Computed values

Formula & Space group & System & Method & Remark & Result \\
\hline
polar Pca2₁ ZrO$_2$ with cation-site fractions of 6.25% Ba and 12.5% Nb & - & zero external stress, random alloy modelled by one Zr$_{26}$Nb$_4$Ba$_2$O$_{64}$ SQS & HSE06 & not checked against measurements & lattice constant a 5.322 Å; lattice constant b 5.097 Å; lattice constant c 5.111 Å \\
clean Ge(100)-p(2×2) with buckled dimers & - & Se atom (in HSe; bonded to H, and to Ge of the surface) of reacted H2Se (split into HSe (on Ge) and H (on Ge)), adsorption density 0.78 nm⁻² & r2SCAN ΔSCF on r2SCAN+rVV10 geometries & its lab check passed, but had no case like this; its calibration, in a metal, may not carry over; other products may be lower & core-level Se 3d5/2 binding energy (from the vacuum level of the adsorbate-free surface, calibrated to one measured line) 59.04 eV \\
rocksalt MgO & - & Ga$_\text{Mg}$–Va$_\text{Mg}$, charge +1, spin 1, about C2v symmetry, nucleus: Mg with 6 O at 2.06 to 2.14 Å, 2.14 Å from the atom with the most spin, mean of 4 alike & DD-PBE0 on HSE06 geometries & - & quadrupole coupling eQVzz/h of ²⁵Mg 2.88 MHz; net spin on the atom (in its Voronoi cell) -0.005 electrons \\
adsorbate-free InAs(110) & - & reaction InCH3(g) → InCH3* (adsorption of a growth species), 1.57 nm² simulation cell & HSE06-D3(BJ)//r2SCAN+rVV10 & not checked against measurements & adsorption energy (negative if bound) -1.85 eV \\
abstraction reaction Zn(C$_2$H$_5$)$_2$ + NH$_2$ → Zn(C$_2$H$_4$)(C$_2$H$_5$) + NH$_3$ in the gas phase & - & - & transition-state theory with Eckart tunneling on PBE0-D3(BJ)//ωB97X-D3(BJ) & overstated, as the saddle lies below the reactants & log10 of the rate constant in cm³ molecule⁻¹ s⁻¹ (100 °C, high-pressure limit) -9.4; log10 of the rate constant in cm³ molecule⁻¹ s⁻¹ (200 °C, high-pressure limit) -9.9; log10 of the rate constant in cm³ molecule⁻¹ s⁻¹ (300 °C, high-pressure limit) -10.4; log10 of the rate constant in cm³ molecule⁻¹ s⁻¹ (400 °C, high-pressure limit) -10.7 \\
tetragonal GeO$_2$ & - & As$_\text{Ge}$–As$_\text{Ge}$, charge +1, spin 1/2, about C2v symmetry, nucleus: O with 1 As at 1.88 Å and 2 Ge at 1.88 to 1.93 Å, 1.88 Å from the atom with the most spin, mean of 2 alike & PBEsol on HSE06 geometries & this charge is never the stable one & isotropic ¹⁷O hyperfine coupling a -73.0 MHz; axial ¹⁷O hyperfine coupling b (A∥ = a + 2b) -11.2 MHz; quadrupole coupling eQVzz/h of ¹⁷O 8.27 MHz; net spin on the atom (in its Voronoi cell) 0.071 electrons \\
Nb_1 on Pt(111) & - & - & r2SCAN+rVV10 & this method missed its lab check on barriers; the program warned about an electronic state & hopping diffusion barrier in the easiest direction 0.267 eV \\
RuCl2(CO)3 adsorbed on Al-terminated RuAl(100) precovered with 3.7 Cl per nm² & - & slab cell with a surface area of 1.07 nm² & optB88-vdW//rev-vdW-DF2 & the same calculation in rev-vdW-DF2 missed its lab check on clean surfaces; the search may have missed a lower arrangement of the layer & adsorption energy (negative if bound) -4.28 eV \\
C & Fd-3m, cubic & point defect Sr$_\text{C}$, charge state +1, 3 unpaired electrons, free-carrier scattering neglected, defect concentration 1 × 10²⁰ cm⁻³ & r2SCAN + T-matrix and Boltzmann transport & this method missed its lab check on dopants that give free carriers; leaves out scattering by the defect's spin or reorientation & lattice thermal conductivity at 300 K (with only the defect's mass change) 568 W/(m K); lattice thermal conductivity at 300 K (with only the defect's force-constant change) 501 W/(m K) \\
monoclinic ZrO2 & P21/c & Ga on Zr's site next to Hf on Zr's site, charge -1 & r2SCAN & - & Bader charge of Zr (one atom 4.6 Å from the defect's centre) 2.66 e; Bader charge of Zr (one atom 5.2 Å from the defect's centre) 2.66 e \\
second intermediate in the aqueous oxidation of the Si-Si bond of Si(OH)3-Si(SiH3)2GeH3 (a cluster model of SiGe) by peracetic acid & - & 3 further explicit waters, etchant at 1 mol/L, multistep oxidation; at this point: adduct & B3LYP-D4/C-PCM & - & Si-Si distance (bond to the leaving group) 2.367 Å \\
A-type La$_2$O$_3$ & - & Al$_\text{La}$–Sr$_\text{La}$, charge -1, C1 but nearly Cs symmetry, local vibrational mode: the highest of 4, mainly a stretch of O-Al & r2SCAN & its lab check passed, but had no case like this & isotope shift of the harmonic wavenumber (¹⁸O in place of ¹⁶O at an O 1.79 Å from the defect's Al) -8.6 cm-1 \\